Within r2SCAN, YFeBC [P4/nmm] is found to have an interband ε2 (0.5 eV) of 31, an interband ε2 (0.75 eV) of 19, an interband ε2 (1 eV) of 18, an interband ε2 (1.25 eV) of 16, an interband ε2 (1.5 eV) of 13 and an interband ε2 (2 eV) of 15.

Ti2Co2PdAl5 [No. 127] was studied in r2SCAN, where its interband ε2 (3 eV) equals 15 and its interband ε2 (5 eV) equals 9.4.

Within r2SCAN, Ti3Cu4Si6 [No. 139] is found to have an interband ε2 (0.5 eV) of 40, an interband ε2 (0.75 eV) of 46, an interband ε2 (1 eV) of 45, an interband ε2 (1.25 eV) of 36, an interband ε2 (1.5 eV) of 31 and an interband ε2 (2 eV) of 24.

Bi3TeS2 [P-3m1] was studied in r2SCAN+rVV10, where its interband ε2 (3 eV) equals 31 and its interband ε2 (5 eV) equals 4.6.

Within r2SCAN, Ca2RhGe2 [P4/mbm] is found to have an interband ε2 (3 eV) of 8.6 and an interband ε2 (5 eV) of 7.3.

Sr4Ag5Zn2 [No. 10] was studied in r2SCAN, where its interband ε2 (3 eV) equals 4.2 and its interband ε2 (5 eV) equals 2.7.

AgGa4Al3 [No. 12] was studied in r2SCAN, where its interband ε2 (0.5 eV) equals 184, its interband ε2 (0.75 eV) equals 120, its interband ε2 (1 eV) equals 72, its interband ε2 (1.25 eV) equals 50, its interband ε2 (1.5 eV) equals 42 and its interband ε2 (2 eV) equals 25.

Within r2SCAN, Ni2PtGe4 [No. 166] is found to have an interband ε2 (3 eV) of 16 and an interband ε2 (5 eV) of 9.9.

Au5Al3 [No. 123] was studied in r2SCAN, where its interband ε2 (3 eV) equals 13 and its interband ε2 (5 eV) equals 4.6.

Hf3IrZn2 [No. 164] was studied in r2SCAN, where its interband ε2 (0.5 eV) equals 45, its interband ε2 (0.75 eV) equals 37, its interband ε2 (1 eV) equals 41, its interband ε2 (1.25 eV) equals 32, its interband ε2 (1.5 eV) equals 30 and its interband ε2 (2 eV) equals 22.

La2Mg12Ag5 [No. 166] was studied in r2SCAN, where its interband ε2 (3 eV) equals 12 and its interband ε2 (5 eV) equals 2.8.

Within r2SCAN, ZrTaRu [No. 63] is found to have an interband ε2 (3 eV) of 23 and an interband ε2 (5 eV) of 13.

Ag5Au [No. 123] was studied in r2SCAN, where its interband ε2 (3 eV) equals 1.6 and its interband ε2 (5 eV) equals 4.2.

Within r2SCAN, Ca2NiP2 [No. 12] is found to have an interband ε2 (3 eV) of 8.0 and an interband ε2 (5 eV) of 6.1.

L12 Pd3Pt was studied in r2SCAN, where its interband ε2 (3 eV) equals 10 and its interband ε2 (5 eV) equals 4.3.

Within r2SCAN, NiRh3B3 [No. 148] is found to have an interband ε2 (3 eV) of 13 and an interband ε2 (5 eV) of 8.9.

Within r2SCAN, Sc4SnS2 [No. 63] is found to have an interband ε2 (0.5 eV) of 59, an interband ε2 (0.75 eV) of 36, an interband ε2 (1 eV) of 21, an interband ε2 (1.25 eV) of 18, an interband ε2 (1.5 eV) of 14 and an interband ε2 (2 eV) of 12.

Y6BiAs2Se3 [No. 12] was studied in r2SCAN+rVV10, where its interband ε2 (3 eV) equals 7.3 and its interband ε2 (5 eV) equals 8.4.

Within r2SCAN+rVV10, AgSn2Se4 [I-4] is found to have an interband ε2 (0.5 eV) of 0.00, an interband ε2 (0.75 eV) of 0.00, an interband ε2 (1 eV) of 0.88, an interband ε2 (1.25 eV) of 3.1, an interband ε2 (1.5 eV) of 2.7 and an interband ε2 (2 eV) of 3.6.

Y5Ir4Pd [No. 123] was studied in r2SCAN, where its interband ε2 (3 eV) equals 7.9 and its interband ε2 (5 eV) equals 12.

Ta2V3Ge [No. 166] was studied in r2SCAN, where its interband ε2 (0.5 eV) equals 131, its interband ε2 (0.75 eV) equals 61, its interband ε2 (1 eV) equals 33, its interband ε2 (1.25 eV) equals 32, its interband ε2 (1.5 eV) equals 28 and its interband ε2 (2 eV) equals 29.

Within r2SCAN, HfRuIr6 [No. 123] is found to have an interband ε2 (0.5 eV) of 137, an interband ε2 (0.75 eV) of 87, an interband ε2 (1 eV) of 61, an interband ε2 (1.25 eV) of 49, an interband ε2 (1.5 eV) of 42 and an interband ε2 (2 eV) of 34.

Within r2SCAN, V6CoAs [Pm-3] is found to have an interband ε2 (0.5 eV) of 96, an interband ε2 (0.75 eV) of 60, an interband ε2 (1 eV) of 56, an interband ε2 (1.25 eV) of 64, an interband ε2 (1.5 eV) of 55 and an interband ε2 (2 eV) of 31.

Ca2Ni4Ge3 [No. 64] was studied in r2SCAN, where its interband ε2 (3 eV) equals 7.7 and its interband ε2 (5 eV) equals 7.8.

Sc3AgC [No. 74] was studied in r2SCAN, where its interband ε2 (0.5 eV) equals 34, its interband ε2 (0.75 eV) equals 23, its interband ε2 (1 eV) equals 15, its interband ε2 (1.25 eV) equals 12, its interband ε2 (1.5 eV) equals 13 and its interband ε2 (2 eV) equals 16.

Within r2SCAN, RhPt3Al4 [No. 146] is found to have an interband ε2 (0.5 eV) of 28, an interband ε2 (0.75 eV) of 15, an interband ε2 (1 eV) of 22, an interband ε2 (1.25 eV) of 27, an interband ε2 (1.5 eV) of 17 and an interband ε2 (2 eV) of 18.

Pu2ClF4 [No. 166] was studied in r2SCAN+U, where its interband ε2 (0.5 eV) equals 0.00, its interband ε2 (0.75 eV) equals 0.03, its interband ε2 (1 eV) equals 0.23, its interband ε2 (1.25 eV) equals 0.11, its interband ε2 (1.5 eV) equals 0.07 and its interband ε2 (2 eV) equals 0.20.

Ca2PtGe3 [No. 191] was studied in r2SCAN, where its interband ε2 (0.5 eV) equals 20, its interband ε2 (0.75 eV) equals 26, its interband ε2 (1 eV) equals 23, its interband ε2 (1.25 eV) equals 15, its interband ε2 (1.5 eV) equals 8.7 and its interband ε2 (2 eV) equals 15.

SrIr2As2 [I4/mmm] was studied in r2SCAN, where its interband ε2 (0.5 eV) equals 6.4, its interband ε2 (0.75 eV) equals 11, its interband ε2 (1 eV) equals 11, its interband ε2 (1.25 eV) equals 12, its interband ε2 (1.5 eV) equals 12 and its interband ε2 (2 eV) equals 12.

Sr2BiZrO6 [P21/c] was studied in r2SCAN, where its interband ε2 (0.5 eV) equals 0.04, its interband ε2 (0.75 eV) equals 0.00, its interband ε2 (1 eV) equals 0.00, its interband ε2 (1.25 eV) equals 0.00, its interband ε2 (1.5 eV) equals 0.00 and its interband ε2 (2 eV) equals 0.14.

YbIrIn5 [No. 123] was studied in r2SCAN, where its interband ε2 (3 eV) equals 13 and its interband ε2 (5 eV) equals 6.7.

Within r2SCAN, antiperovskite Mn3PtN [Pm-3m] is found to have an interband ε2 (0.5 eV) of 47, an interband ε2 (0.75 eV) of 29, an interband ε2 (1 eV) of 29, an interband ε2 (1.25 eV) of 21, an interband ε2 (1.5 eV) of 18 and an interband ε2 (2 eV) of 23.